Computed values

amorphous-phase InGaZnO₄, O atom (bonded to 3 In and 1 Ga; 2.67 Å from the defect) at an O vacancy (charge 0; the missing O was bonded to 3 In and 1 Ga; nearest metals In at 1.8 Å, In at 2.0 Å, In at 2.2 Å, Ga at 2.4 Å and Ga at 3.3 Å)
functional: r2SCAN
remark: not checked against measurements; a learned potential made the glass; with the core hole its sign may differ
initial-state contribution to the O 1s binding energy shift from the average over O atoms in the defect-free film: 0.58 eV
initial-state O 1s core-level binding energy shift relative to the same atom in the defect-free structure: 0.21 eV